When Ba2Zn2SiSn (P-6m2) is calculated with LAK (remark: doubtful: it includes the strain energy of another functional's geometry), the formation enthalpy is -0.45 eV/atom. When Mg3Ta2NbPt6 (Cmmm) is calculated with HSEsol, the mean atomic volume is 15.4 Å³ per atom. We ran r²SCAN on YIr₂B₂C (I4/mmm) and found that its volumetric mass density is 11.22 g/cm^3, its mean distance to the closest neighbouring atom is 1.930 Å, its a is 3.785 Å, its lattice parameter c is 10.47 Å and its average Ir-site bond length (4 nearest neighbors) is 2.196 Å. When Ti3AlB4 (Pmmm) is calculated with r²SCAN, the electrical resistivity at 300 K is 27.5 micro-ohm cm. When RuSn (Pm3̄m) (with the lattice vectors of RuAl) is calculated with HSE, the calculated energy gap is 0.00 eV. We ran r²SCAN on Rb2PdF6 (P-3m1) (at 5 GPa) and found that its calculated energy gap is 2.70 eV. We ran r2SCAN+SOC on CaB2HfO6 (R-3c) (-2.4% biaxial strain in the (0001) plane) and found that its mean atomic volume is 11.1 Å³ per atom. We ran GGA-PBEsol on Cu₂HgGeS₂Te₂ (C2) (-1% equibiaxial strain in (010)) and found that its calculated energy gap is 0.00 eV.